Simulation summary

We ran ωB97M-V/SMD//B3LYP-D4 with 12 explicit outer waters and a learned potential's vibrations on the aqueous conversion of [TeF3(OH)(H2O)] (square pyramidal, singlet) to [TeF3(OH)(H2O)2] (pentagonal pyramidal, singlet) (balanced by liquid water) (remark: not checked against measurements; unsure by about 10 kJ/mol) and found that its ΔG° at 25 °C is 5.0 kJ mol⁻¹.